- RuAuAl2 (Cmmm): r2SCAN meta-GGA C_abs/V of a small sphere in water (400–700 nm) 19 μm²/μm³, C_abs/V of a small sphere in water (700–1350 nm) 6.6 μm²/μm³
- SrSn2F6 (C2/c): r2SCAN meta-GGA (remark: elastically unstable) C46 -7.4 GPa